First-principles data

* rocksalt titanium(III) nitride, (110) surface, 4.5 Å thin film: DFT (PBE) near-Fermi-level density of states (DOS, window half-width ≈ 0.2 eV) 0.558 states/eV per atom
* Al4Ti (space group C2/m, No. 12), (001) surface, 10.2 Å thin film: DFT (PBE) near-Fermi-level density of states (DOS, window half-width ≈ 0.2 eV) 0.644 states/eV per atom